## gas-phase dissociation GaH3(OH2)⁻ (in loosely held pieces) → GaH2(OH2)⁻ (as loosely held pieces) + H
ωB97M-V//ωB97X-D3(BJ) results
remark: not checked against measurements
E_diss at 0 K: 2.35 eV

## coincidence interface of Si-terminated CoSi2(111) with Ru(0001), surface cell ratio 7:13, misorientation 5.2°, Ru strain ε1 = 2%, ε2 = 2%
DFT (r2SCAN) results
remark: this method missed its lab check; an idealized interface
work of adhesion: 3.85 J/m^2

## 3C-SiC (space group F-43m, cubic), sodium substituting for carbon, off-centre Na configuration, q = +3, n_def = 1 × 10^20 cm^-3, phonon–electron scattering omitted
HSE06 (partly with r²SCAN force constants) + T-matrix and Boltzmann transport results
remark: the same calculation in r2SCAN missed its lab check on dopants that give free carriers; the defect's scattering is probably a little low; from a small supercell, whose images affect the defect strongly; rough, as an atom is too loosely held to be harmonic
phonon thermal conductivity at 200 K: 137 W/(m·K)
phonon thermal conductivity at 400 K: 111 W/(m·K)
phonon thermal conductivity at 600 K: 88.8 W/(m·K)

## the gas-phase dissociative ionization e⁻ + Mo(SiMe3)F5 → MoF5 + SiMe3⁺ + 2 e⁻
r²SCAN-D4//ωB97X-D3(BJ) results
remark: not checked against measurements; the neutral has a lower form
thermodynamic energy threshold E_thr at 0 K: 7.82 eV

## pseudomorphic W on a MoS2 monolayer, 3-monolayer film
r²SCAN+rVV10 results
work function (WF): 4.38 eV
minimum interatomic distance between the first monolayer and substrate S: 2.40 Å
net atomic charge from Bader analysis, per first-layer atom: 0.47 e
unsigned Hirshfeld spin moment per atom in the outermost layer: 0.00 Bohr magnetons
top-layer εd relative to EF: 0.33 eV

## β-Si3N4, iridium substituting for silicon
hybrid DFT (HSE06) results
remark: the carriers may be the host's own; a charge may not be stable; a further charge may be stable
lowest stable charge state q: -5 e

## amorphous 5:1:6 indium-gallium-zinc oxide, Zn atom (bonded to 4 O; 3.83 Å from the defect) at an O vacancy (charge +2; the missing O was bonded to 2 In and 2 Zn; nearest metals Zn at 2.0 Å, Zn at 2.4 Å, In at 2.4 Å, In at 2.7 Å and Zn at 3.0 Å)
LAK on r²SCAN geometries results
remark: such values missed their lab check; a learned potential made the glass
⁶⁷Zn NQCC (C_Q): -16.8 MHz

## amorphous InGaZnO4 (a-InGaZnO4), O atom (bonded to 1 In, 2 Ga and 1 Zn; 3.43 Å from the defect) at interstitial H (charge +1; as a hydroxyl; nearest metals Ga at 2.4 Å, Zn at 2.4 Å, Zn at 2.5 Å, Zn at 2.8 Å and Ga at 2.9 Å)
LAK on r²SCAN geometries results
remark: such values missed their lab check; a learned potential made the glass
electric quadrupole coupling constant C_Q of the O-17 nucleus: -2.43 MHz

## polar orthorhombic (Pca21) Hf0.5Zr0.5O2 with La on 3.12% of the cation sites, Ga on 3.12% of the cation sites and compensating vacancies on 1.56% of the O sites, stress-free, one quasi-random Hf15Zr15LaGaO63 cell, single domain, axis 1 the long one and 3 along the polarization as counted from fluorite
DFT (PBEsol) results
remark: not checked against measurements
piezoelectric modulus e33: -1.57 C/m²
piezoelectric modulus e31: -1.40 C/m²
piezoelectric modulus e32: -1.66 C/m²
piezoelectric modulus e15: -0.18 C/m²
piezoelectric modulus e24: 0.58 C/m²

## Mo(111) slab with a CHC adsorbate layer, surface cell area 1.2 nm²
RPBE//rev-vdW-DF2 results
adlayer formation energy per adsorbate at 0.8/nm², with gaseous CH4 and H2 as reference states: 2.07 eV
adlayer formation energy per adsorbate at 2.5/nm², with gaseous CH4 and H2 as reference states: 1.91 eV
adlayer formation energy per adsorbate at 5.0/nm², with gaseous CH4 and H2 as reference states: 2.02 eV
adlayer formation energy per adsorbate at 5.8/nm², with gaseous CH4 and H2 as reference states: 2.03 eV
adlayer formation energy per adsorbate at 6.7/nm², with gaseous CH4 and H2 as reference states: 2.31 eV
adlayer formation energy per adsorbate at 7.5/nm², with gaseous CH4 and H2 as reference states: 2.55 eV

## LuPd2Sn (space group Fm-3m), r2SCAN structure
LAK results
average Fermi velocity: 6.63 ×10⁵ m/s

## W at the Ru/TiN coincidence phase boundary, (0001) plane of Ru against the Ti-terminated (111) plane of TiN, 1 solute per 1.01 nm², 16:13 surface unit cell match, twist angle 13.9°, TiN strain 0.3% and 0.3%
DFT (PBEsol) results
remark: not checked against measurements; an idealized interface, with no sites tried inside the TiN
solute segregation energy to the lowest-energy site from a substitutional site in bulk Ru (negative if bound): -0.11 eV

## O-precovered Ru(0001) (0.25 ML, hcp sites, 2×2), reacted SiH3 (split into SiH2 (on O and Ru) and H (on Ru)), adsorbate coverage of 0.99 per nm²
r²SCAN on r²SCAN+rVV10 geometries results
remark: other products may be lower
work function after adsorption: 5.30 eV

## interstitial H in amorphous In2O3, charge +1, as a hydroxyl whose O is bonded to In at 2.12 Å, In at 2.19 Å, In at 2.55 Å, with the next O 1.61 Å from H
DFT (r2SCAN) results
remark: a learned potential made the glass; this method's wavenumbers just missed their lab check
harmonic vibrational frequency of the O-H stretch: 2750 1/cm
bond length d(O-H): 1.014 Å
H Bader charge: 0.63 e

## alpha-quartz SiO2, tin–carbon defect pair (Sn_Si–C_Si), charge +1, spin 1/2, about C1 symmetry, nucleus: Si with 4 O at 1.61 to 1.62 Å, 4.16 Å from the atom with the most spin
hybrid DFT (HSE06) results
remark: the isotropic part lacks core polarization
isotropic ²⁹Si hyperfine parameter A_iso: -0.99 MHz
²⁹Si anisotropic hyperfine parameter b (with A∥ = a + 2b): -0.37 MHz

## wurtzite CoO(0001) with 5.7 bridging OH per nm² (a model of cobalt's native oxide) versus amorphous SiO2 with 4.1 OH per nm², initial uptake of tricarbonyl(trimethylenemethane)ruthenium after the inhibitor acetic acid (100 Pa; a layer with a one-molecule gap in each cell wherever it stays), precursor pressure at the surface 10 Pa
transition-state theory on r²SCAN+rVV10 (no better than guessing on published processes) results
remark: this method missed its lab check on sticking probabilities; first steps on ideal surfaces, not a film's selectivity; one patch of a glass that a learned potential made; the reference surface relaxed to a lower form; the slab has a lower form; this approach missed its lab check on selectivity; uptake on oxidised Co may be too high
lg of the uptake rate on surface-oxidised Co relative to that on SiO2, at 150 °C: -0.9

## gas-phase reaction HfI4 + Si(NH2)3 → HfI3 + SiI(NH2)3, second reactant: a molecular model of a K centre, which is a threefold Si with an unpaired electron; surface modeled: silicon nitride
ωB97X-D3(BJ) results
net atomic charge of Hf in the first product by Hirshfeld partitioning: 0.37 e

## periodic stack of TiO2 and HfO2 (100) layers sharing one rutile lattice, Pc phase at zero stress, repeating sequence of 2 and 2 cation layers, referred to the undistorted rutile axes
DFT (LDA) results
remark: the same calculation in r2SCAN+rVV10 missed its lab check; the cell is polar, so this may be a frozen ferroelectric's response; undoped rutile TiO2 comes out much too soft
soft-mode frequency ωs in the a direction: 186 1/cm
frequency of the soft mode polarized along b: 183 1/cm
soft-mode frequency (E ∥ c): 164 1/cm
soft-mode fraction of the ionic dielectric constant along a: 0.46
Δε_soft/ε_ion along b: 0.45
fractional soft-mode contribution to ε_ion along c: 0.10

## (110) surface of tungsten, initially bare, with 4.7 chlorine atoms added per square nanometer, recoil ejection of WCl from the surface, kick along the outward normal to the group WCl as a whole with ligands that it shared with its neighbours, which has 10 W-W, 1 W-Cl and 2 Cl-W bonds to the surface and whose W lies 1.83 Å below the highest atom, 0.85 nm² cell at 0 K, one trajectory after a recoil of 13.84 eV
r²SCAN molecular dynamics results
net restoring force F acting on the recoiling WCl at 15.72 fs: 5.12 eV/Å
net restoring force F acting on the recoiling WCl at 32.84 fs: 5.00 eV/Å
net restoring force F acting on the recoiling WCl at 52 fs: 3.36 eV/Å
net restoring force F acting on the recoiling WCl at 69.56 fs: 3.28 eV/Å
net restoring force F acting on the recoiling WCl at 95.32 fs: 2.93 eV/Å
net restoring force F acting on the recoiling WCl at 124.28 fs: 2.39 eV/Å

## bare (111)-oriented iridium surface, Cl atom (in Cl2Si; bonded to Si, and to Ir of the surface) of reacted SiHCl3 (split into Cl2Si (on Ir), H (on Ir) and Cl (on Ir)), adsorbate coverage of 0.98 per nm²
r²SCAN+rVV10 results
remark: other products may be lower
r(Cl-Si): 2.14 Å
Cl–Ir bond length to the surface: 2.64 Å
height relative to the topmost heavy atom of the surface before adsorption: 2.7 Å

## amorphous 1:3:6 indium-gallium-zinc oxide, O atom (bonded to 1 Ga and 3 Zn; 2.81 Å from the defect) at an O vacancy (charge 0; the missing O was bonded to 1 Ga and 2 Zn; nearest metals Ga at 1.5 Å, Zn at 1.6 Å, Zn at 2.6 Å, Ga at 2.9 Å and Zn at 3.7 Å)
DFT (r2SCAN) results
remark: not checked against measurements; a learned potential made the glass; includes a lasting rearrangement of the glass; with the core hole its sign may differ
O 1s binding energy shift in the initial-state approximation, relative to the O mean in the pristine film: 0.06 eV
O 1s binding energy shift in the initial-state approximation, relative to the same atom without the defect: -0.18 eV

## zinc-blende InP, cobalt interstitial
r²SCAN+rVV10 with HSE06 band edges results
remark: a lower state may be missing; a charge may not be stable
zero-phonon line for electron capture in charge state +2: 1.18 eV

## surface reaction SiHN(CH3)2* → SiN(CH3)2* + H* on the Si-terminated PtSi(011) surface (axes b < a < c)
harmonic transition-state theory on optB88-vdW//rev-vdW-DF2 results
remark: the same calculation in rev-vdW-DF2 missed its lab check on barriers
log10 of the forward rate constant in s⁻¹ at 200 °C: 8.8
log10 of the forward rate constant in s⁻¹ at 300 °C: 9.6
log10 of the forward rate constant in s⁻¹ at 400 °C: 10.1
log10 of the site-normalized backward rate constant in s⁻¹ at unit coverages, 300 °C: 7.2

## a-Si:H (10% H, H12Si108 cell), reaction Si-H + HF → Si-F + H2 of one molecule with one Si-H bond, at one 1.49 Å bond picked for a low transition state, with the attacked Si bonded to H at 1.49, H at 1.49, Si at 2.30 and Si at 2.30 Å, and the leaving H to Si at 1.49 Å, the 1st of 2 such, in the product
r²SCAN+rVV10 results
remark: a learned potential made the glass
Si(attacked)–F(molecule) distance: 1.63 Å

## amorphous Ta2O5 with 4.7 OH per 100 Å² of surface, reaction Hf(OiPr)4 → Hf(OiPr)3* + OiPr* (Hf(OiPr)4 = tetraisopropoxohafnium), 1.27 nm² supercell
HSE06-D3(BJ)//r²SCAN+rVV10 results
remark: not checked against measurements; one patch of a glass that a learned potential made; the slab has a lower form
ΔE_rxn (separated reactants → adsorbed products): -3.20 eV

## SiO2/Si(001) stack (structure 2), Si atom (bonded to 3 Si at 2.28 to 2.35 Å; 0.0 Å from the defect's centre; 1.2 Å into the Si from the interface) at a Si dangling bond (backed by three Si, a centre of the Pb family) (charge -1; 1.2 Å into the Si from the interface) in a stack
PBEsol ΔSCF on HSE06 geometries results
remark: atoms' shifts narrowly missed their lab check; one small model of the interface; the frozen core made Si's shifts 12% too large in test molecules
Si 2p core-level shift relative to the same atom in the defect-free structure: -1.27 eV
initial-state Si 2p binding energy shift relative to the same atom in the defect-free structure: -0.93 eV
final-state contribution to the Si 2p core-level shift relative to the same atom without the defect: -0.34 eV

## aqueous conversion of [Mn(O2)(H2O)4]⁺ (octahedral, quintet, ligand bound by 2 O) to [Mn(O2)(H2O)5]⁺ (pentagonal bipyramidal, quintet, ligand bound by 2 O), balanced by liquid water; ligand, in any protonation state: peroxide
ωB97M-V/SMD//B3LYP-D4 with 12 explicit outer waters and a learned potential's vibrations results
remark: not checked against measurements; unsure by about 10 kJ/mol; spin-contaminated
ΔG⦵ at 25 °C: 1.0 kJ mol⁻¹

## gaseous GaF3(py)⁺, doublet, in loosely held pieces, cation of: trifluoro(pyridine)gallium
ωB97X-D3(BJ) results
ZPE correction: 2.588 eV

## amorphous ternary oxide containing indium and zinc in a mole ratio of 5 to 1, O atom (bonded to 4 In at 2.17 to 2.31 Å) (the lower in coupling of 2 such), no defects, quench #2
r²SCAN with semicore states results
remark: such values missed their lab check; a learned potential made the glass
electric quadrupole coupling constant C_Q of the O-17 nucleus: -2.47 MHz

## wurtzite-type AlN with calcium substituted on 16.7% and tin on 16.7% of the cation sites, stress-free, Al32Ca8Sn8N48 SQS supercell, one configuration
r²SCAN+rVV10 results
ECN(Al): 3.9
mean bond length of aluminum atoms: 1.908 Å
ECN(Ca): 4.0
mean bond length of calcium atoms: 2.269 Å
ECN(Sn): 4.0
mean bond length of tin atoms: 2.061 Å

## elementary step SiHI2* + * → SiI2* + H* on tetragonal WSi2(112) with Si termination
harmonic transition-state theory on RPBE//rev-vdW-DF2 results
remark: a pose with a barely broken bond is lower; no saddle, as the path falls straight to the products
log10 of the site-normalized backward rate constant in s⁻¹ at unit coverages, 300 °C: 5.6

## gas-phase dissociative ionization e⁻ + Ni(EtCp)F → NiF⁺ + EtCp + 2 e⁻
B2GP-PLYP-D3(BJ)//ωB97X-D3(BJ) results
remark: not checked against measurements
thermodynamic energy threshold E_thr at 0 K: 12.74 eV